Simulation summary

Calculations on HfNb2N3 [P-6m2] with BEEF-vdW yield a formation energy of -1.24 eV/atom.
With rVV10, we obtain for Pt3SSe3Te2 [P3m1] a formation energy of -0.33 eV/atom.
Calculations on Ge5Se6 [C2/m] with AM05 (remark: doubtful: it includes the strain energy of another functional's geometry) yield a formation energy of -0.20 eV/atom.
Calculations on Rb2AuCuSe2 [C2/m] with DFT (LDA) yield a formation energy of -0.67 eV/atom.
With DFT (r2SCAN), we obtain for Ca4AuZn [P4/mmm] a formation energy of -0.38 eV/atom.
With SCAN+rVV10, we obtain for SrPb2Te3 [P-3m1] a formation energy of -0.88 eV/atom.
Calculations on ordered Rb0.5K1.5S [P-4m2] with DFT-PBEsol yield a formation energy of -1.06 eV/atom.
With MS2, we obtain for SbF3 [Cmcm] a formation energy of -2.12 eV/atom. In the lab, SbF3 (orthorhombic, Ama2) shows a formation enthalpy of -915.5 kJ/mol (298 K).
With MS2, we obtain for ZrRhAg2 [I4/mmm] a formation energy of -0.37 eV/atom.
Calculations on Ag2InAlS2Se2 [P1] with hybrid DFT (HSE06) yield a formation energy of -0.69 eV/atom.
Calculations on Lu2Sc2N2O3 [Cm] with DFT-PBEsol yield a formation energy of -2.67 eV/atom.
With PET-OMat-S (machine-learned potential), we obtain for Ga3AlP2Bi2 [R3m] a formation energy of -0.06 eV/atom.